Relaxed structures from a DFT study of these cases:
- the As-As pair (As on Si's site) in NiSi (Pnma); MnP type structure, 96-site supercell
- As on Si's site in NiSi (Pnma); MnP type structure, 96-site supercell

They can include metastable forms, forms that only their symmetry keeps from distorting, and reference structures, such as a clean host or a free molecule. Many lattices were held, and may come from another functional. Learned potentials proposed many of the starting structures, and made any amorphous part.

A supercell with As in place of Ni (1 As, 47 Ni and 48 Si atoms), relaxed in r2SCAN:
96
Lattice="0 0 -11.1399 0 -10.0301 -5.5699 -10.2255 0 -5.5699" pbc="T T T"
Ni -10.17 -9.216 -21.224
Si -9.333 -9.209 -19.022
Si -9.323 -5.843 -19.029
Ni -7.73 -7.524 -18.443
Ni -5.156 -7.514 -17.769
Si -6.787 -9.164 -17.153
Si -6.756 -5.861 -17.172
Si -3.453 -7.519 -16.269
Si -8.567 -4.158 -16.262
Si -8.567 -0.857 -16.262
Si -8.601 -7.516 -16.243
Ni -10.187 -9.208 -15.656
Ni -5.072 -9.146 -15.685
Ni -5.065 -5.89 -15.664
Ni -10.17 -5.829 -15.654
Ni -10.194 -2.508 -15.66
Ni -7.643 -9.18 -14.977
Ni -2.491 -9.165 -14.985
Ni -2.496 -5.872 -14.975
Ni -7.653 -5.841 -14.982
Ni -7.648 -2.508 -14.992
Si -6.048 -7.522 -14.385
Si -0.888 -7.523 -14.401
Si -6.042 -4.375 -14.246
Si -6.042 -0.64 -14.246
Si -9.323 -9.202 -13.459
Si -4.187 -9.14 -13.521
Si -4.178 -5.88 -13.458
Si -9.333 -5.836 -13.452
Si -9.324 -2.508 -13.47
Si -4.07 -2.508 -13.077
Ni -7.73 -7.522 -12.873
Ni -2.574 -7.513 -12.884
Ni -2.584 -4.222 -12.864
Ni -2.584 -0.793 -12.864
Ni -7.739 -4.181 -12.839
Ni -7.739 -0.834 -12.839
Ni -5.156 -7.531 -12.199
Ni -0.039 -7.52 -12.198
Ni -0.031 -4.157 -12.195
Ni -5.164 -4.249 -12.123
Ni -5.164 -0.766 -12.123
Si -6.756 -9.184 -11.602
Si -1.613 -9.186 -11.633
Si -6.787 -5.881 -11.583
Si -1.614 -5.856 -11.596
Si -6.762 -2.508 -11.599
Si -1.65 -2.508 -11.6
Si -8.601 -7.529 -10.673
Si -3.453 -7.526 -10.699
Si -8.597 -4.173 -10.655
Si -8.597 -0.842 -10.655
Si -3.458 -4.208 -10.644
Si -3.458 -0.808 -10.644
Ni -5.065 -9.155 -10.094
Ni -5.072 -5.899 -10.115
Ni -10.187 -5.837 -10.086
Ni -10.198 -2.508 -10.088
Ni -5.07 -2.508 -10.1
Ni -7.653 -9.204 -9.412
Ni -2.496 -9.173 -9.405
Ni -7.643 -5.865 -9.407
Ni -2.491 -5.88 -9.415
Ni -7.612 -2.508 -9.402
Ni -2.535 -2.508 -9.4
Si -6.023 -4.215 -8.872
Si -6.023 -0.8 -8.872
Si -6.048 -7.523 -8.816
Si -0.888 -7.522 -8.831
Si -0.921 -4.171 -8.818
Si -0.921 -0.844 -8.818
Si -4.187 -5.905 -7.951
Si -4.178 -9.165 -7.888
Si -9.303 -2.508 -7.907
Si -4.245 -2.508 -7.888
Ni -2.574 -7.532 -7.314
Ni -7.7 -4.205 -7.324
Ni -2.617 -4.171 -7.324
Ni -7.7 -0.81 -7.324
Ni -2.617 -0.844 -7.324
Ni -5.152 -4.284 -6.717
Ni -5.152 -0.731 -6.717
Ni -0.039 -7.525 -6.628
Ni -0.058 -4.154 -6.614
Ni -0.058 -0.861 -6.614
Si -6.705 -2.508 -6.166
Si -1.613 -5.859 -6.063
Si -1.614 -9.19 -6.027
Si -1.687 -2.508 -6.011
Si -3.434 -4.306 -5.184
Si -3.434 -0.709 -5.184
As -5.138 -2.508 -4.236
Ni -2.614 -2.508 -3.846
Si -0.923 -4.165 -3.253
Si -0.923 -0.85 -3.253
Ni -0.031 -0.858 -1.055

A supercell with As in place of Si (1 As, 48 Ni and 47 Si atoms), relaxed in r2SCAN:
96
Lattice="0 0 -11.1399 0 -10.0301 -5.5699 -10.2255 0 -5.5699" pbc="T T T"
Ni -10.182 -9.189 -21.226
Si -9.312 -9.192 -19.029
Si -9.308 -5.853 -19.031
Ni -7.708 -7.523 -18.444
Ni -5.154 -7.514 -17.761
Si -6.752 -9.193 -17.176
Si -6.757 -5.851 -17.175
Si -8.585 -7.528 -16.253
Si -3.473 -7.518 -16.242
Si -8.583 -4.185 -16.243
Si -8.583 -0.83 -16.243
Ni -10.183 -9.191 -15.66
Ni -5.071 -9.19 -15.657
Ni -10.182 -5.857 -15.656
Ni -5.072 -5.841 -15.658
Ni -10.177 -2.508 -15.653
Ni -7.625 -9.188 -14.978
Ni -2.513 -9.188 -14.973
Ni -7.638 -5.869 -14.979
Ni -2.516 -5.844 -14.978
Ni -7.63 -2.508 -14.976
Si -6.023 -7.521 -14.39
Si -0.915 -7.518 -14.388
Si -6.07 -4.203 -14.41
Si -6.07 -0.812 -14.41
Si -9.308 -9.193 -13.461
Si -4.198 -9.195 -13.462
Si -9.312 -5.853 -13.459
Si -4.204 -5.863 -13.461
Si -9.315 -2.508 -13.458
As -4.175 -2.508 -13.459
Ni -7.708 -7.522 -12.875
Ni -2.596 -7.521 -12.872
Ni -7.712 -4.172 -12.866
Ni -2.576 -4.214 -12.856
Ni -7.712 -0.843 -12.866
Ni -2.576 -0.801 -12.856
Ni -5.154 -7.531 -12.191
Ni -0.041 -7.523 -12.193
Ni -5.168 -4.199 -12.176
Ni -0.037 -4.179 -12.19
Ni -5.168 -0.816 -12.176
Si -6.757 -9.194 -11.605
Si -1.641 -9.192 -11.606
Si -6.752 -5.852 -11.606
Si -1.637 -5.863 -11.593
Si -6.773 -2.508 -11.577
Si -1.631 -2.508 -11.591
Si -8.585 -7.517 -10.683
Si -3.473 -7.528 -10.673
Si -8.586 -4.183 -10.667
Si -3.47 -4.184 -10.659
Si -8.586 -0.832 -10.667
Si -3.47 -0.831 -10.659
Ni -5.072 -9.205 -10.088
Ni -10.183 -5.855 -10.091
Ni -5.071 -5.855 -10.087
Ni -10.183 -2.508 -10.088
Ni -5.075 -2.508 -10.08
Ni -7.638 -9.176 -9.409
Ni -2.516 -9.201 -9.408
Ni -7.625 -5.857 -9.408
Ni -2.513 -5.857 -9.403
Ni -7.631 -2.508 -9.397
Ni -2.512 -2.508 -9.402
Si -6.023 -7.524 -8.82
Si -0.915 -7.527 -8.818
Si -6.029 -4.182 -8.819
Si -0.91 -4.182 -8.822
Si -6.029 -0.833 -8.819
Si -0.91 -0.833 -8.822
Si -4.204 -9.182 -7.891
Si -4.198 -5.851 -7.892
Si -9.314 -2.508 -7.889
Si -4.198 -2.508 -7.89
Ni -2.596 -7.525 -7.302
Ni -7.711 -4.182 -7.303
Ni -2.594 -4.184 -7.312
Ni -7.711 -0.834 -7.303
Ni -2.594 -0.831 -7.312
Ni -0.041 -7.523 -6.623
Ni -5.156 -4.181 -6.626
Ni -0.036 -4.184 -6.622
Ni -5.156 -0.834 -6.626
Ni -0.036 -0.832 -6.622
Si -1.63 -2.508 -6.056
Si -1.637 -9.182 -6.023
Si -1.641 -5.853 -6.036
Si -6.761 -2.508 -6.041
Si -3.463 -4.184 -5.132
Si -3.463 -0.831 -5.132
Ni -5.089 -2.508 -4.533
Ni -2.494 -2.508 -3.876
Si -0.902 -4.186 -3.251
Si -0.902 -0.829 -3.251
Ni -0.037 -0.836 -1.05

A supercell with interstitial As (1 As, 48 Ni and 48 Si atoms), relaxed in r2SCAN:
97
Lattice="0 0 -11.1399 0 -10.0301 -5.5699 -10.2255 0 -5.5699" pbc="T T T"
Ni -10.167 -9.194 -21.259
Si -9.277 -5.795 -19.097
Si -9.278 -9.194 -19.048
Ni -7.728 -7.495 -18.441
Ni -5.182 -7.482 -17.758
Ni -10.218 -7.359 -17.794
Si -6.817 -9.194 -17.218
Si -6.768 -5.828 -17.162
Si -3.468 -7.504 -16.277
Si -8.579 -4.198 -16.253
Si -8.575 -0.847 -16.265
Si -8.579 -7.504 -16.242
Ni -5.119 -9.194 -15.784
Ni -5.071 -5.854 -15.657
Ni -10.164 -2.525 -15.706
Ni -10.184 -9.194 -15.627
Ni -10.183 -5.838 -15.648
Ni -2.48 -9.194 -15.059
Ni -7.655 -9.194 -14.993
Ni -7.633 -5.861 -14.961
Ni -2.512 -5.84 -15.01
Ni -7.619 -2.529 -15.005
Si -0.877 -7.505 -14.472
Si -6.039 -7.524 -14.408
Si -6.06 -0.902 -14.369
Si -6.039 -4.246 -14.341
Si -4.274 -9.194 -13.751
Si -4.176 -5.876 -13.457
Si -9.329 -5.84 -13.453
Si -9.277 -2.564 -13.527
Si -9.313 -9.194 -13.438
Si -4.209 -2.574 -13.415
Ni -2.525 -7.499 -12.986
Ni -7.716 -7.526 -12.889
Ni -7.717 -4.205 -12.869
Ni -2.592 -4.221 -12.876
Ni -7.728 -0.864 -12.871
Ni -2.614 -0.878 -12.905
Ni -5.06 -7.583 -12.182
Ni -5.174 -4.21 -12.178
Ni -0.041 -4.219 -12.195
Ni -10.218 -1 -12.224
Ni -5.182 -0.876 -12.188
Si -1.098 -9.194 -11.99
Si -6.81 -9.194 -11.609
Si -6.748 -5.883 -11.629
Si -1.689 -5.874 -11.567
Si -6.768 -2.53 -11.592
Si -1.635 -2.534 -11.634
As -3.341 -9.194 -11.496
Si -8.575 -7.512 -10.695
Si -8.579 -4.16 -10.684
Si -3.462 -4.156 -10.707
Si -8.579 -0.855 -10.672
Si -3.468 -0.854 -10.707
Ni -10.164 -5.834 -10.136
Ni -5.141 -5.702 -10.069
Ni -10.183 -2.521 -10.078
Ni -5.071 -2.505 -10.087
Ni -5.195 -9.194 -9.989
Si -3.727 -7.365 -10.035
Ni -7.644 -9.194 -9.421
Ni -7.619 -5.829 -9.435
Ni -2.473 -5.727 -9.357
Ni -7.633 -2.497 -9.391
Ni -2.512 -2.519 -9.44
Ni -2.508 -9.194 -9.255
Si -0.877 -0.854 -8.902
Si -6.06 -7.456 -8.799
Si -0.896 -7.507 -8.816
Si -6.039 -4.113 -8.771
Si -0.883 -4.138 -8.81
Si -6.039 -0.834 -8.838
Si -9.329 -2.518 -7.883
Si -4.176 -2.483 -7.887
Si -4.228 -9.194 -7.783
Si -4.209 -5.785 -7.845
Ni -2.525 -0.859 -7.416
Ni -2.614 -7.48 -7.335
Ni -7.717 -4.153 -7.299
Ni -2.592 -4.138 -7.306
Ni -7.716 -0.832 -7.319
Ni -0.053 -7.511 -6.628
Ni -5.174 -4.148 -6.608
Ni -0.041 -4.14 -6.625
Ni -5.06 -0.775 -6.612
Si -1.642 -9.194 -6.096
Si -1.635 -5.824 -6.064
Si -6.748 -2.476 -6.059
Si -1.689 -2.485 -5.997
Si -3.462 -4.203 -5.137
Ni -5.141 -2.656 -4.499
Si -3.727 -0.994 -4.465
Ni -2.473 -2.631 -3.787
Si -0.883 -4.221 -3.24
Si -0.896 -0.852 -3.247
Ni -0.053 -0.847 -1.058

A supercell with interstitial As (1 As, 48 Ni and 48 Si atoms), relaxed in r2SCAN:
97
Lattice="0 0 -11.1399 0 -10.0301 -5.5699 -10.2255 0 -5.5699" pbc="T T T"
Ni -10.197 -9.194 -21.221
Si -9.38 -9.194 -19.047
Si -6.068 -9.194 -19.026
Si -9.324 -5.866 -19.003
Ni -7.691 -7.528 -18.438
Ni -5.135 -7.456 -17.772
Si -6.766 -5.843 -17.149
As -6.872 -9.194 -16.841
Si -8.602 -4.227 -16.268
Si -8.668 -7.493 -16.159
Si -3.469 -7.51 -16.214
Si -8.598 -0.878 -16.223
Ni -10.218 -9.194 -15.614
Ni -5.079 -5.866 -15.63
Ni -10.21 -5.826 -15.645
Ni -10.188 -2.52 -15.625
Ni -5.038 -9.194 -15.531
Ni -2.526 -9.194 -14.962
Ni -7.638 -5.864 -14.951
Ni -7.694 -2.613 -14.99
Ni -2.516 -5.857 -14.936
Ni -7.71 -9.194 -14.774
Si -6.119 -1.105 -14.615
Si -0.927 -7.522 -14.377
Si -6.034 -4.214 -14.362
Si -6.02 -7.5 -14.296
Si -4.201 -2.531 -13.498
Si -9.39 -9.194 -13.365
Si -4.194 -9.194 -13.377
Si -9.329 -5.834 -13.438
Si -4.199 -5.841 -13.423
Si -9.324 -2.493 -13.433
Ni -2.608 -7.519 -12.851
Ni -7.733 -4.169 -12.874
Ni -2.602 -4.167 -12.859
Ni -7.691 -0.83 -12.868
Ni -7.734 -7.499 -12.826
Ni -2.562 -0.94 -12.841
Ni -0.049 -7.535 -12.173
Ni -0.06 -4.198 -12.178
Ni -5.154 -4.147 -12.189
Ni -5.135 -0.903 -12.202
Ni -5.16 -7.497 -12.131
Si -6.757 -9.194 -11.622
Si -1.65 -9.194 -11.606
Si -1.661 -5.851 -11.596
Si -6.77 -5.809 -11.611
Si -6.766 -2.516 -11.579
Si -1.629 -2.545 -11.547
Si -8.598 -7.481 -10.653
Si -8.602 -4.132 -10.698
Si -3.449 -4.133 -10.674
Si -3.473 -7.519 -10.646
Si -8.668 -0.866 -10.589
Si -3.469 -0.849 -10.644
Ni -10.188 -5.838 -10.055
Ni -5.032 -5.725 -10.148
Ni -10.21 -2.532 -10.075
Ni -5.079 -2.493 -10.06
Ni -5.111 -9.194 -10.047
Ni -7.677 -9.194 -9.428
Ni -2.494 -9.194 -9.425
Ni -2.504 -5.833 -9.407
Ni -7.694 -5.745 -9.42
Ni -7.638 -2.495 -9.381
Ni -2.516 -2.502 -9.366
Si -6.119 -7.253 -9.045
Si -0.904 -7.494 -8.798
Si -0.923 -4.171 -8.794
Si -6.034 -4.144 -8.792
Si -0.927 -0.836 -8.807
Si -6.02 -0.859 -8.726
Si -4.201 -5.828 -7.928
Si -9.329 -2.524 -7.868
Si -4.199 -2.518 -7.853
Si -3.818 -9.194 -7.676
Ni -2.562 -7.419 -7.271
Ni -7.733 -4.19 -7.304
Ni -2.602 -4.191 -7.289
Ni -7.734 -0.86 -7.256
Ni -2.608 -0.839 -7.281
Ni -0.058 -7.497 -6.589
Ni -5.154 -4.212 -6.619
Ni -0.06 -4.16 -6.608
Ni -5.16 -0.862 -6.561
Ni -0.049 -0.824 -6.603
Si -1.648 -9.194 -6.021
Si -1.629 -5.814 -5.977
Si -6.77 -2.55 -6.041
Si -1.661 -2.507 -6.026
Si -3.449 -4.226 -5.104
Si -3.473 -0.84 -5.076
Ni -5.032 -2.633 -4.578
Ni -2.504 -2.526 -3.837
Si -0.923 -4.187 -3.224
Si -0.904 -0.864 -3.228
Ni -0.058 -0.862 -1.019

A supercell with interstitial As (1 As, 48 Ni and 48 Si atoms), relaxed in r2SCAN:
97
Lattice="0 0 -11.1399 0 -10.0301 -5.5699 -10.2255 0 -5.5699" pbc="T T T"
Ni -10.22 -9.183 -21.245
Si -9.365 -9.158 -19.07
Si -9.357 -5.864 -19.041
Ni -7.73 -7.51 -18.453
Ni -5.134 -7.534 -17.768
Si -6.743 -9.153 -17.202
Si -6.751 -5.922 -17.112
Si -8.636 -7.497 -16.286
Si -3.441 -7.513 -16.256
Si -8.61 -4.223 -16.182
Si -8.61 -0.792 -16.182
Ni -5.039 -9.137 -15.709
Ni -10.22 -5.862 -15.675
Ni -5.054 -5.879 -15.666
Ni -10.192 -2.508 -15.666
Ni -2.52 -9.205 -14.998
Ni -7.668 -9.094 -14.987
Ni -7.644 -5.915 -14.955
Ni -2.514 -5.826 -14.999
Ni -7.647 -2.508 -14.934
Si -6.012 -7.511 -14.375
Si -0.951 -7.521 -14.408
Si -6.02 -4.22 -14.425
Si -6.02 -0.795 -14.425
Si -9.357 -9.181 -13.471
Si -9.365 -5.887 -13.5
Si -4.172 -5.859 -13.489
Si -9.344 -2.508 -13.459
Si -4.205 -2.508 -13.464
Si -4.16 -9.188 -13.44
Ni -7.734 -4.26 -12.964
Ni -7.734 -0.755 -12.964
Ni -7.73 -7.535 -12.883
Ni -2.608 -7.518 -12.883
Ni -2.595 -4.154 -12.886
Ni -2.595 -0.861 -12.886
Ni -5.134 -7.511 -12.198
Ni -0.09 -7.523 -12.209
Ni -5.147 -4.249 -12.219
Ni -0.05 -4.174 -12.192
Ni -5.147 -0.766 -12.219
Si -6.574 -2.508 -12.063
Si -1.68 -9.208 -11.628
Si -6.743 -5.892 -11.632
Si -1.665 -5.833 -11.626
Si -1.65 -2.508 -11.604
Si -6.751 -9.123 -11.542
Si -8.619 -4.461 -10.844
Si -8.619 -0.554 -10.844
Si -8.636 -7.548 -10.716
Si -3.441 -7.532 -10.686
Si -3.493 -4.168 -10.686
Si -3.493 -0.847 -10.686
Ni -5.099 -2.508 -10.164
Ni -5.054 -9.166 -10.096
Ni -0.014 -9.19 -10.095
Ni -5.039 -5.908 -10.139
Ni -10.212 -2.508 -10.074
As -7.788 -2.508 -9.927
Ni -2.514 -9.219 -9.43
Ni -7.644 -9.13 -9.386
Ni -7.668 -5.951 -9.417
Ni -2.52 -5.84 -9.428
Ni -2.532 -2.508 -9.429
Si -0.936 -4.176 -8.853
Si -0.936 -0.839 -8.853
Si -6.012 -7.534 -8.805
Si -0.951 -7.524 -8.838
Si -6.039 -4.523 -8.754
Si -6.039 -0.492 -8.754
Ni -6.486 -2.508 -8.102
Si -4.172 -9.186 -7.919
Si -4.16 -5.857 -7.87
Si -4.181 -2.508 -7.919
Si -9.211 -2.508 -7.801
Ni -2.608 -7.527 -7.313
Ni -2.62 -4.156 -7.326
Ni -2.62 -0.859 -7.326
Ni -7.771 -4.347 -7.185
Ni -7.771 -0.668 -7.185
Ni -0.088 -4.19 -6.668
Ni -0.088 -0.825 -6.668
Ni -0.09 -7.522 -6.639
Ni -5.177 -4.176 -6.606
Ni -5.177 -0.84 -6.606
Si -1.665 -9.212 -6.056
Si -1.68 -5.838 -6.058
Si -1.655 -2.508 -6.035
Si -6.848 -2.508 -5.914
Si -3.483 -4.163 -5.123
Si -3.483 -0.852 -5.123
Ni -0.014 -5.855 -4.525
Ni -5.091 -2.508 -4.51
Ni -2.525 -2.508 -3.845
Si -0.91 -4.163 -3.25
Si -0.91 -0.852 -3.25
Ni -0.05 -0.841 -1.052

A supercell with interstitial As (1 As, 48 Ni and 48 Si atoms), relaxed in r2SCAN:
97
Lattice="0 0 -11.1399 0 -10.0301 -5.5699 -10.2255 0 -5.5699" pbc="T T T"
Si -9.286 -5.785 -19.034
Si -9.053 -9.116 -18.497
Ni -7.666 -7.392 -18.428
Ni -5.154 -7.513 -17.769
Si -6.754 -9.163 -17.189
Si -6.742 -5.8 -17.139
Si -3.481 -7.501 -16.266
Si -8.596 -4.159 -16.264
Si -8.56 -7.467 -16.208
Ni -10.181 -9.17 -15.713
Ni -5.084 -9.176 -15.675
Ni -10.193 -5.82 -15.658
Ni -5.069 -5.833 -15.661
As -0.137 -8.873 -15.56
Ni -7.639 -9.187 -14.993
Ni -2.574 -9.191 -15.013
Ni -7.625 -5.801 -14.969
Ni -2.554 -5.828 -14.994
Ni -7.623 -2.505 -14.997
Ni -9.348 -0.59 -14.494
Si -6.04 -7.506 -14.412
Si -6.023 -4.148 -14.418
Si -6.015 -0.804 -14.411
Si -0.946 -7.212 -14.195
Si -9.35 -9.201 -13.507
Si -4.242 -9.165 -13.48
Si -9.318 -5.818 -13.484
Si -4.236 -5.848 -13.474
Si -4.222 -2.501 -13.485
Si -9.301 -2.59 -13.445
Ni -7.732 -7.514 -12.921
Ni -7.697 -4.16 -12.896
Ni -2.63 -4.186 -12.897
Ni -2.615 -0.876 -12.913
Ni -2.652 -7.501 -12.844
Ni -7.633 -0.888 -12.832
Ni -5.174 -7.52 -12.201
Ni -5.166 -4.165 -12.221
Ni -0.052 -4.146 -12.206
Ni -5.146 -0.812 -12.213
Ni -0.053 -7.425 -12.123
Si -6.723 -5.817 -11.657
Si -6.777 -9.178 -11.615
Si -1.67 -9.173 -11.61
Si -1.675 -5.809 -11.575
Si -6.731 -2.523 -11.596
Si -1.678 -2.524 -11.634
Si -8.461 -7.379 -10.769
Si -3.49 -7.502 -10.663
Si -8.564 -4.157 -10.71
Si -3.514 -4.214 -10.723
Si -8.6 -0.85 -10.674
Si -3.481 -0.846 -10.689
Ni -5.069 -9.17 -10.099
Ni -5.083 -5.846 -10.101
Ni -10.17 -5.749 -10.107
Ni -10.199 -2.546 -10.146
Ni -5.066 -2.498 -10.096
Ni -0.007 -2.537 -10.145
Ni -2.516 -9.176 -9.409
Ni -7.573 -9.078 -9.437
Ni -7.611 -5.803 -9.42
Ni -2.53 -5.818 -9.4
Ni -2.597 -2.607 -9.435
Ni -7.61 -2.511 -9.426
Si -0.924 -7.502 -8.855
Si -6.015 -0.82 -8.852
Si -6.008 -7.494 -8.821
Si -6.016 -4.17 -8.834
Si -0.929 -4.167 -8.814
Si -1.225 -0.982 -8.835
Si -9.311 -2.545 -7.975
Si -4.199 -9.171 -7.904
Si -4.221 -5.839 -7.897
Si -4.242 -2.505 -7.887
Ni -7.712 -0.814 -7.385
Ni -2.593 -7.476 -7.324
Ni -7.7 -4.176 -7.322
Ni -2.631 -4.187 -7.309
Ni -2.683 -0.805 -7.25
Ni -0.028 -7.488 -6.651
Ni -5.167 -4.172 -6.628
Ni -0.064 -4.18 -6.631
Ni -0.095 -0.883 -6.604
Ni -5.167 -0.808 -6.637
Si -1.718 -9.218 -6.187
Si -6.728 -2.509 -6.084
Si -1.644 -5.833 -6.033
Si -1.691 -2.511 -6.047
Si -8.513 -0.969 -5.325
Si -3.487 -4.165 -5.127
Si -3.502 -0.815 -5.074
Ni -5.081 -2.479 -4.535
Ni -2.536 -2.511 -3.856
Si -0.946 -4.153 -3.254
Si -0.931 -0.854 -3.344
Ni -0.069 -0.921 -1.195

A supercell with interstitial As (1 As, 48 Ni and 48 Si atoms), relaxed in r2SCAN:
97
Lattice="0 0 -11.1399 0 -10.0301 -5.5699 -10.2255 0 -5.5699" pbc="T T T"
Ni -10.163 -9.193 -21.236
Si -9.29 -9.191 -19.042
Si -9.296 -5.887 -18.998
Ni -7.685 -7.551 -18.433
Ni -5.125 -7.54 -17.76
Si -6.73 -5.869 -17.187
Si -6.737 -9.177 -17.133
Si -8.559 -7.499 -16.258
Si -8.558 -4.194 -16.277
Si -3.443 -7.532 -16.248
Ni -10.21 -2.508 -15.793
Ni -10.163 -5.852 -15.666
Ni -5.036 -5.869 -15.691
Ni -5.035 -9.191 -15.639
Ni -10.22 -9.094 -15.625
Ni -2.497 -9.188 -14.966
Ni -7.606 -5.853 -14.99
Ni -2.481 -5.866 -14.992
Ni -7.577 -2.508 -15.044
Ni -7.563 -9.087 -14.902
Si -5.978 -7.49 -14.374
Si -5.996 -4.206 -14.443
Si -5.996 -0.809 -14.443
Si -0.902 -7.569 -14.348
Si -9.395 -2.508 -13.779
Si -9.29 -5.854 -13.472
Si -4.149 -5.902 -13.515
Si -4.158 -2.508 -13.485
Si -9.296 -9.158 -13.428
Si -4.181 -9.191 -13.448
Ni -7.685 -7.494 -12.863
Ni -2.581 -7.537 -12.866
Ni -7.688 -4.228 -12.899
Ni -2.583 -4.194 -12.881
Ni -7.688 -0.787 -12.899
Ni -2.583 -0.821 -12.881
Ni -5.125 -7.505 -12.19
Ni -0.033 -7.536 -12.175
Ni -5.081 -4.317 -12.246
Ni -0.032 -4.197 -12.202
Ni -10.203 -4.133 -12.214
Ni -10.203 -0.882 -12.214
Ni -5.081 -0.698 -12.246
As -6.325 -2.508 -11.736
Si -1.68 -2.508 -11.652
Si -6.73 -9.176 -11.617
Si -1.618 -9.207 -11.614
Si -6.737 -5.868 -11.563
Si -1.627 -5.863 -11.604
Si -8.627 -2.508 -11.628
Si -8.559 -7.546 -10.688
Si -3.443 -7.513 -10.678
Si -3.429 -4.206 -10.676
Si -3.429 -0.809 -10.676
Si -8.664 -4.436 -10.433
Si -8.664 -0.579 -10.433
Ni -5.036 -9.176 -10.121
Ni -10.22 -5.951 -10.055
Ni -5.035 -5.855 -10.069
Ni -10.208 -2.508 -10.04
Ni -5.005 -2.508 -9.947
Ni -7.606 -9.192 -9.42
Ni -2.481 -9.179 -9.422
Ni -2.497 -5.858 -9.396
Ni -7.658 -2.508 -9.417
Ni -2.519 -2.508 -9.421
Ni -7.563 -5.958 -9.332
Si -0.925 -4.187 -8.863
Si -0.925 -0.828 -8.863
Si -5.978 -7.555 -8.805
Si -0.902 -7.477 -8.778
Si -5.998 -4.198 -8.781
Si -5.998 -0.817 -8.781
Si -4.149 -9.144 -7.945
Si -4.181 -5.854 -7.878
Si -9.288 -2.508 -7.844
Si -4.157 -2.508 -7.814
Ni -2.581 -7.508 -7.296
Ni -7.695 -4.202 -7.318
Ni -2.57 -4.183 -7.303
Ni -7.695 -0.813 -7.318
Ni -2.57 -0.832 -7.303
Ni -0.033 -7.509 -6.605
Ni -5.136 -4.197 -6.601
Ni -5.136 -0.818 -6.601
Si -6.729 -2.508 -6.076
Si -1.627 -9.182 -6.034
Si -1.618 -5.838 -6.044
Si -1.669 -2.508 -6.024
Si -3.441 -4.188 -5.102
Si -8.558 -0.821 -5.137
Si -3.441 -0.827 -5.102
Ni -5.048 -2.508 -4.525
Ni -2.488 -2.508 -3.843
Si -0.895 -4.218 -3.243
Si -0.895 -0.797 -3.243
Ni -0.032 -0.818 -1.063

A supercell with As in place of Si and As in place of Si (2 As, 48 Ni and 46 Si atoms), relaxed in r2SCAN:
96
Lattice="0 0 -11.1399 0 -10.0301 -5.5699 -10.2255 0 -5.5699" pbc="T T T"
Ni -10.186 -9.192 -21.229
Si -9.324 -9.185 -19.029
Si -9.309 -5.856 -19.031
Ni -7.71 -7.528 -18.443
Ni -5.155 -7.524 -17.759
Si -6.755 -5.855 -17.177
Si -6.762 -9.188 -17.148
Si -8.586 -7.527 -16.25
Si -8.586 -4.195 -16.253
Si -8.592 -0.831 -16.257
Si -3.47 -7.518 -16.242
Ni -10.188 -9.188 -15.659
Ni -5.07 -9.19 -15.655
Ni -10.18 -5.856 -15.655
Ni -5.07 -5.849 -15.661
Ni -10.18 -2.505 -15.655
Ni -7.629 -9.185 -14.967
Ni -2.512 -9.187 -14.974
Ni -7.638 -5.866 -14.98
Ni -2.515 -5.845 -14.977
Ni -7.648 -2.541 -14.993
Si -6.024 -7.521 -14.389
Si -0.916 -7.518 -14.389
Si -6.062 -4.215 -14.408
As -6.096 -0.805 -14.414
Si -9.314 -9.191 -13.457
Si -4.196 -9.19 -13.464
Si -4.206 -5.863 -13.464
Si -9.311 -5.848 -13.46
Si -9.325 -2.514 -13.458
As -4.13 -2.539 -13.435
Ni -7.713 -7.516 -12.879
Ni -2.598 -7.518 -12.872
Ni -7.711 -4.166 -12.868
Ni -2.567 -4.229 -12.854
Ni -2.578 -0.803 -12.857
Ni -7.733 -0.842 -12.824
Ni -5.154 -7.524 -12.193
Ni -0.042 -7.52 -12.19
Ni -5.168 -4.2 -12.172
Ni -0.039 -4.182 -12.191
Ni -5.151 -0.815 -12.163
Si -6.758 -9.187 -11.624
Si -1.639 -9.19 -11.612
Si -1.635 -5.869 -11.586
Si -6.753 -5.848 -11.607
Si -6.777 -2.514 -11.556
Si -1.633 -2.513 -11.593
Si -8.591 -7.505 -10.694
Si -3.473 -7.525 -10.673
Si -8.587 -4.184 -10.667
Si -3.468 -4.186 -10.656
Si -3.467 -0.83 -10.653
Si -8.597 -0.833 -10.645
Ni -5.058 -9.174 -10.108
Ni -10.183 -5.854 -10.089
Ni -5.071 -5.849 -10.087
Ni -10.186 -2.511 -10.089
Ni -5.074 -2.512 -10.076
Ni -2.514 -9.207 -9.412
Ni -7.658 -9.144 -9.426
Ni -7.628 -5.856 -9.408
Ni -2.513 -5.857 -9.401
Ni -7.633 -2.514 -9.388
Ni -2.513 -2.508 -9.403
Si -6.02 -7.51 -8.816
Si -0.914 -7.525 -8.82
Si -6.029 -4.183 -8.816
Si -0.911 -4.183 -8.823
Si -6.028 -0.834 -8.82
Si -0.906 -0.833 -8.823
Si -4.164 -9.158 -7.872
Si -4.201 -5.853 -7.891
Si -9.319 -2.51 -7.887
Si -4.197 -2.509 -7.89
Ni -2.587 -7.507 -7.3
Ni -7.713 -4.186 -7.306
Ni -2.597 -4.188 -7.313
Ni -7.713 -0.835 -7.306
Ni -2.592 -0.83 -7.321
Ni -0.045 -7.518 -6.625
Ni -5.155 -4.184 -6.625
Ni -0.038 -4.186 -6.621
Ni -5.151 -0.831 -6.633
Ni -0.039 -0.832 -6.621
Si -6.758 -2.513 -6.057
Si -1.628 -2.51 -6.065
Si -1.64 -9.178 -6.026
Si -1.64 -5.846 -6.029
Si -3.448 -0.829 -5.154
Si -3.464 -4.186 -5.131
Ni -5.074 -2.528 -4.547
Ni -2.492 -2.501 -3.886
Si -0.901 -4.188 -3.251
Si -0.9 -0.829 -3.252
Ni -0.045 -0.838 -1.055
